Computed values

Q: What does HSE06 give for interstitial Sc in diamond cubic Si (Fd-3m) (charge +2, spin 1/2, about C3v symmetry, nucleus: Si with 4 Si at 2.35 Å, 5.97 Å from the atom with the most spin, mean of 3 alike) (remark: the isotropic part lacks core polarization)?
A: The ²⁹Si isotropic hyperfine coupling constant is -12.6 MHz and the A_dip(²⁹Si) (A∥ = A_iso + 2A_dip) is -0.56 MHz.

Task: estimate the r2SCAN result for a Zn atom (bonded to 4 O; 2.52 Å from the defect) at interstitial H (charge +1; as a hydroxyl; nearest metals Zn at 2.5 Å, Zn at 2.5 Å, In at 2.8 Å, In at 2.9 Å and In at 3.1 Å) in amorphous ternary oxide containing indium and zinc in a mole ratio of 1 to 1 (remark: such values missed their lab check; a learned potential made the glass).
Answer: zinc-67 quadrupolar coupling C_Q 25.2 MHz and electric-field-gradient (EFG) asymmetry η 0.28

Task: estimate the LAK on r2SCAN geometries result for an O atom (of a hydroxyl; neighbours Ga at 2.05 Å (which has 4 O), Zn at 2.07 Å (4 O), In at 2.28 Å (5 O); H at 0.970 Å; 0.97 Å from the defect) at interstitial H (charge -1; as a hydroxyl; nearest metals Ga at 2.3 Å, Zn at 2.3 Å, In at 2.6 Å, Ga at 2.8 Å and Ga at 3.0 Å) in amorphous In-Ga-Zn oxide (In:Ga:Zn = 1:2:1) (remark: such values missed their lab check; a learned potential made the glass; it may ionize in a larger cell; metals trap two of the electrons, and in HSE06 such forms are almost never as stable as charge +1).
Answer: ¹⁷O quadrupole coupling constant (C_Q) -6.33 MHz and electric-field-gradient (EFG) asymmetry η 0.25

Task: estimate the PBEsol ΔSCF on r2SCAN+rVV10 geometries result for a surface Zn atom (bonded to 3 O, and to O of the adsorbate; 1.5 Å below the adsorbate-free surface's top heavy atom) beside intact adsorbed CO2 on bare, unpassivated amorphous InGaZnO4 (adsorbed at an areal density of 0.86/nm²) (remark: its lab check passed, but had no case like this; one small patch, and a learned potential made the glass; its calibration, in a metal, may not carry over; a bond of the surface opens).
Answer: Zn 2p3/2 binding energy (referenced to the vacuum level of the adsorbate-free surface, calibrated to one measured line) 1027.33 eV

Q: What does ωB97M-V//ωB97X-D3(BJ) give for the gas-phase reaction Si(CH3)3(N(CH3)2) + Si(OH)(CH3)(OSiH3)2 → Si(CH3)(OSiH3)2(OSi(CH3)3) + HN(CH3)2 (second reactant: a molecular model of a silanol beside a methyl; surface modeled: a low-k organosilicate) (remark: not checked against measurements)?
A: The ΔH_rxn at 298 K is -76.2 kJ mol⁻¹, the ΔG_r at 1 bar and 100 °C is -64.9 kJ mol⁻¹, the ΔG_r at 1 bar and 200 °C is -61.6 kJ mol⁻¹, the ΔG_r at 1 bar and 300 °C is -58.2 kJ mol⁻¹ and the ΔG_r at 1 bar and 400 °C is -54.6 kJ mol⁻¹.

Q: What does r2SCAN+rVV10 give for a t-HfO2 (110) slab in vacuum (P42/nmc, 12 cation layers) (pristine surface, indexed using lattice parameters 3.6, 3.6 and 5.2 Å) (remark: not checked against measurements; it may have no barrier to the lower form; only metastable)?
A: The tensile surface stress along the 5.04 Å in-plane lattice vector (compression negative) is 2.57 N/m, the surface stress ⊥ 5.04 Å cell edge (+ tensile, − compressive) is 8.62 N/m and the absolute in-plane shear surface stress parallel to the 5.04 Å cell edge is 0.04 N/m.

Q: What does r2SCAN + spin-orbit coupling give for Hf4Al3 (P6/mmm) (r2SCAN structure)?
A: The ρλ along the a axis at constant λ is 37.1 ×10⁻¹⁶ Ω m², the product of bulk resistivity and electron mean free path for current along c, with constant mean free path is 12.6 ×10⁻¹⁶ Ω m² and the ratio λ/⟨σ⟩ of mean free path to direction-averaged conductivity (constant λ) is 22.5 ×10⁻¹⁶ Ω m².

Q: What does rev-vdW-DF2 give for the dissociation of adsorbed O2 into 2 O adatoms on Ru(0001) at a Cp coverage of 1.9 nm⁻² (surface cell area 1.59 nm²) (remark: this method missed its lab check on clean surfaces' barriers; any barrier to entering the layer is left out; the saddle is mainly another motion than the bond's breaking)?
A: The transition-state energy relative to the gas-phase reactant is -2.20 eV.

Q: What does HISS give for an O vacancy near the interface of amorphous SiO2 on amorphous InGaZnO4 (model 2) (0.4 Å into the amorphous SiO2 from interface 1, at a site bonded to 2 In + 1 Si) (remark: one site in one model; includes a wider rearrangement of the stack; the same calculation in HSE06 missed its lab check)?
A: The effective correlation energy U_eff at charge state +1 is -0.29 eV.

Task: estimate the RPBE result for a 3-atom W cluster on bare NiSi(010), in the setting Pnma, whose b is the shortest axis (energetically lowest form found, including reactive binding to the surface) (remark: the same calculation in r2SCAN+rVV10 missed its lab check; may include a change of the surface itself; it reacts with the surface, and a lower structure may well be missing; the thin slab distorts; the surface is metastable, as it has a lower form).
Answer: −E_form per atom of the adsorbed cluster, relative to isolated adatoms (positive = stable) 0.59 eV, energy per atom above the bulk-metal reference 0.74 eV and E_b/n relative to isolated gas-phase atoms (positive = bound) 6.92 eV

Task: estimate the RPBE//rev-vdW-DF2 result for CH3N(C)CH2CO(a) → CH3N(C)CH2(a) + CO(a) on the nickel (111) surface (remark: not checked against measurements).
Answer: energy change of the surface reaction, each species adsorbed on its own -0.41 eV

Task: estimate the r2SCAN result for a Ga dangling bond (backed by two As and one O) with added OH near the interface of Al2O3 on cation-terminated In0.5Ga0.5As(001) (0.4 Å beneath interface 1 in In0.5Ga0.5As, upper cation-terminated (001) In0.5Ga0.5As–Al2O3 interface) (remark: one site in one model; this method missed its lab check).
Answer: equilibrium O-H bond length, charge state 0 0.967 Å, oxygen–hydrogen harmonic stretching wavenumber, charge state 0 3692 cm^-1, fundamental O-H stretch frequency (anharmonic), charge state 0 3490 cm^-1, harmonic vibrational frequency of the O-D stretch, charge 0 2688 cm^-1 and anharmonic O-D stretching frequency, charge state 0 2580 cm^-1

Q: What does PBEsol ΔSCF on HSE06 geometries give for the mean line of the regular Si atoms inside the amorphous SiO2 in a stack of amorphous HfO2/amorphous SiO2 heterostructure (remark: one small model of the interface)?
A: The E_B(Si 2p) with respect to the VBM of a-HfO2, calibrated with a single experimental peak is 100.97 eV.

Task: estimate the HSE06 on r2SCAN geometries result for an O atom (bonded to 2 In and 1 Ga at 1.89 to 2.21 Å) in amorphous ternary oxide containing indium and gallium in a mole ratio of 1 to 1 (sample 2, generated by quenching, no defect introduced) (remark: such values missed their lab check; a learned potential made the glass).
Answer: ¹⁷O quadrupole coupling constant (C_Q) 3.05 MHz

Q: What does HSE06 give for polar orthorhombic (Pca21) Hf0.5Zr0.5O2 with Ti on 9.38% of the cation sites (σ = 0, Zr15Hf14Ti3O64 SQS (one configuration), monodomain, direction 1 = longest axis, direction 3 = +P defined from the fluorite structure) (remark: not checked against measurements)?
A: The elastic stiffness C44 is 87 GPa, the elastic stiffness C55 is 64 GPa and the elastic stiffness C66 is 112 GPa.

Q: What does HSE06-D3(BJ)//r2SCAN+rVV10 give for the etch step (*O)3SiH + HF(g) + H2O(g) → (*O)3SiF + H2(g) + H2O(g) (HF replacing H, with H2O as the proton's relay) on α-cristobalite SiO2(101) with 4.9 Si-H per nm² (1.63 nm² surface cell)?
A: The lowest unoccupied energy level of the slab relative to vacuum after the reaction step and removal of any gaseous product is -0.63 eV.

Q: What does r2SCAN+rVV10 give for a gain peak (mostly the symmetric Ge-H stretch of GeH3 bonded to Ge) in the infrared difference spectrum (after less before, reacting groups only, field normal to the surface, 20 cm-1 line width) of the step GeH4(g) → GeH3* + H* (at two bonded surface atoms (bare Ge and bare Ge)) on otherwise H-terminated Ge(110) (cell area 1.4 nm²) (remark: the product may have lower forms)?
A: The harmonic vibrational frequency is 2112 cm^-1.

Q: What does ωB97X-D3(BJ) give for gaseous CHF2CHF⁺ (singlet, cation of: 1,2,2-trifluoroethyl radical)?
A: The energy of zero-point vibrations is 1.107 eV, the lowest harmonic vibrational frequency is 63 cm^-1 and the highest harmonic frequency is 3126 cm^-1.

Q: What does DLPNO-CCSD(T)/CBS//B3LYP-D4 plus ωB97M-V/SMD solvation give for the aqueous cleavage of the Si-N bond of SiF3-N(SiH3)2 (a cluster model of silicon nitride) by F⁻ (3 further explicit waters, etchant at 1 mol/L, associative path) (remark: this method missed its lab check)?
A: The free energy of the Si–N bond-breaking transition state TS4 relative to the isolated reactants at 25 °C is -22.4 kJ mol⁻¹ and the ΔG(separated reactants → product complex) at 25 °C is -51.3 kJ mol⁻¹.

Task: estimate the r2SCAN-D4//ωB97X-D3(BJ) result for the removal of one chlorine atom from an isolated Zn(GeH3)Cl molecule to leave Zn(GeH3) (remark: not checked against measurements).
Answer: BDE(0 K) 4.53 eV

Task: estimate the ωB97X-D3(BJ) result for the gas-phase protolysis TiBr4 + N2H4 → Ti(NH2NH)Br3 + HBr.
Answer: TS entropy at 298 K and 1 bar relative to separated reactants (singlet pathway, step 2 of 2) -154.3 J/(mol K) and change in zero-point energy from the free reactants to the transition state of step 2 of 2 on the singlet surface -8.8 kJ mol⁻¹

Task: estimate the HSE06 result for Al on Y's site next to a vacancy of Y in cubic Y2O3 (Ia-3) (in the lowest form on its migration path) (remark: a rival form or path lies close; not checked against measurements).
Answer: lowest principal value of the defect elastic dipole, q = -3, Fermi energy at the valence-band maximum (expansion positive) -6.2 eV, middle principal elastic dipole moment at charge -3, Fermi level at VBM (sign convention: positive expands the crystal) 4.5 eV and largest eigenvalue of the defect force-dipole tensor at charge -3, with the Fermi level at the valence band edge (positive when the defect expands the lattice) 16.5 eV

Q: What does rev-vdW-DF2//r2SCAN+rVV10 give for the etch step (*N)SiF3 + HF(g) → *NH + SiF4(g) (HF breaking the last Si-N back bond; once the site has reacted with 2 HF) on amorphous Si3N4 with 4.3 F and 4.3 NH per nm² (at the Si that starts bonded to F at 1.57, F at 1.58, F at 1.58 and N at 1.67 Å, whose 1.67 Å bond breaks, 1.16 nm² cell) (remark: r2SCAN+rVV10 missed its lab check on barriers; its edge-sharing tetrahedra may be unusually reactive; one patch of a glass that a learned potential made; one site of one small amorphous model; the surface is metastable, as it has a lower form)?
A: The intrinsic activation barrier (referenced to the adsorbed reactants) is 0.89 eV, the ΔE_TS vs. isolated reactants is 0.59 eV and the transition-state energy relative to the adsorbed products is 1.30 eV.

Task: estimate the transition-state theory with Eckart tunneling on ωB97M-V//ωB97X-D3(BJ) result for the gas-phase protolysis Ni(CH2CHCH2)Cp + N2H4 → Ni(CH2CHCH2)(NH2NH) + CpH (remark: this method missed its lab check on rates).
Answer: common logarithm of the high-pressure limiting rate coefficient in cm³ molecule⁻¹ s⁻¹ at 100 °C -29.9, common logarithm of the high-pressure limiting rate coefficient in cm³ molecule⁻¹ s⁻¹ at 200 °C -26.6, common logarithm of the high-pressure limiting rate coefficient in cm³ molecule⁻¹ s⁻¹ at 300 °C -24.4 and common logarithm of the high-pressure limiting rate coefficient in cm³ molecule⁻¹ s⁻¹ at 400 °C -22.9

Task: estimate the r2SCAN-D4//ωB97X-D3(BJ) result for gaseous RuH⁺ (quintet, cation of: ruthenium monohydride) (remark: a ground state's spin is unsure).
Answer: triplet energy relative to the quintet (without ZPE) 0.15 eV

Task: estimate the LAK on r2SCAN geometries result for a Zn atom (neighbours O at 1.92, 1.95 and 1.96 Å; nearest metal Zn at 2.53 Å; 2.18 Å from the defect) with the most spin in its sphere at an O vacancy (charge +1; the missing O was bonded to 5 Zn; nearest metals Zn at 2.2 Å, Zn at 2.2 Å, Zn at 2.3 Å, Zn at 2.4 Å and Zn at 2.7 Å) in amorphous Ga-Zn oxide (Ga:Zn = 1:5) (remark: not checked against measurements; a learned potential made the glass; it may ionize in a larger cell; the isotropic part lacks core polarization; this form is never the stable one in HSE06).
Answer: isotropic ⁶⁷Zn hyperfine coupling constant 241 MHz, zinc-67 principal hyperfine parameter A of smallest magnitude 229 MHz, principal value of A(⁶⁷Zn) with the second-largest magnitude 233 MHz and principal ⁶⁷Zn hyperfine coupling constant of largest magnitude 261 MHz

Q: What does RPBE give for a Pd atom occupying an Al lattice site in cubic AlRu (Pm-3m) (remark: not checked against measurements)?
A: The ΔE_f relative to the most stable Pd site (Ru-rich limit set by E_f = 0 for a native defect) is 1.05 eV, the ΔE_f relative to the most stable Pd site (Al-rich limit set by E_f = 0 for a native defect) is 3.14 eV and the formation energy above that of the most favorable Pd site, for chemical potentials at the middle of their allowed range is 2.09 eV.

Q: What does r2SCAN give for WSi2 (C11b) (211) twin boundary with B on Si sites (solute replacing Si at 2.5 Å from the GB plane, coverage of 1 atom per 0.85 nm²) (remark: not checked against measurements)?
A: The solute binding energy relative to a substitutional site in bulk WSi2, negative if bound is 0.04 eV.

Task: estimate the r2SCAN+rVV10 result for t-Hf0.5Zr0.5O2:Nd (P42/nmc) with 12.5% Nd on the cation sublattice and 3.12% charge-compensating V_O on the O sublattice (fully relaxed, single Hf14Zr14Nd4O62 SQS) (remark: not checked against measurements; the tetragonal cell is distorted, and is tetragonal only on average).
Answer: bulk modulus (Voigt–Reuss–Hill average) 205 GPa and Hill average of the shear modulus, μ_H 59 GPa

Task: estimate the r2SCAN+rVV10 result for one K adatom on free-standing graphene with a H-saturated four-atom hole (one C and its three neighbours removed), one H per each of 6 edge atoms (TS for passing through the sheet).
Answer: normal distance to the central plane of the 2D layer 0.93 Å, electrons lost by K according to Bader charge analysis 0.83 e, Hirshfeld spin moment of K 0.01 μB, total magnetisation 1 μB, shortest potassium–hydrogen distance 2.17 Å and shortest potassium–carbon distance 2.78 Å

Task: estimate the RPBE//rev-vdW-DF2 result for bond cleavage in SiClN(CH3)2* yielding N(CH3)2* and SiCl* on a hexagonal MoSi2(10-11) surface terminated by Si atoms (remark: not checked against measurements).
Answer: energy change of the surface reaction, each species adsorbed on its own -0.20 eV

Task: estimate the ωB97X-D3(BJ) result for gaseous Ru(CO) (name: carbonylruthenium).
Answer: Ru–C distance 1.804 Å